Simulation summary

Crystal & Space group & Case & measured & Functional & Remark & Result \\
\hline
tetragonal InN & P4_2/mnm & - & InN (wurtzite, P63mc): band gap = 0.7 eV (298 K, approximate) & LDA & - & calculated band-gap energy 0.00 eV \\
monoclinic KBi2NbS6 & C2/m & - & - & SevenNet-0 (machine-learned potential) & - & enthalpy of formation -0.68 eV per atom \\
triclinic C11H8BrN3O & P-1 & at 2 GPa & - & rev-vdW-DF2 & doubtful & electron effective mass m* 2.60 m_e \\
trigonal La6Mn2InGaS14 & P3 & FM ordering & - & PBEsol & - & net magnetization 0.42 μB/atom \\
orthorhombic Cd4Zn4Se7Te & Pmm2 & [001], [100] shear strain component = +4.5% & - & GW (G0W0 from HSE06) & - & calculated band-gap energy 1.73 eV \\
GdCdGa & P63/mmc & - & - & SevenNet-l3i5 (machine-learned potential) & - & minimum optical phonon frequency ω_min at the Γ point (imaginary modes negative) -75.01 1/cm \\
hexagonal Ag9InSn2 & P-6m2 & - & - & PET-OMat-S (machine-learned potential) & - & enthalpy of formation 0.05 eV per atom \\
CrPt & P4/mmm & -3% uniaxial strain along [001], other dimensions held & - & PBEsol & doubtful & strain energy 18.38 meV atom⁻¹ \\
tetragonal Sc2AuTl & P4/mmm & - & - & r²SCAN+SOC & - & volume per atom 21.0 Å^3/atom \\
hexagonal Pt5Si & P-62m & - & - & vdW-DF-C09 & - & mean density of states in a window of roughly ±0.2 eV centred on E_F 0.889 states/eV per atom \\
orthorhombic Zr8Co3Cu & C222 & +1% isotropic strain within the (010) plane & - & r2SCAN & - & volume per atom 18.5 Å^3/atom \\
rhombohedral Al4ZrTi2O12 & R-3 & - & - & HSE06 & - & calculated lowest direct bandgap 5.005 eV \\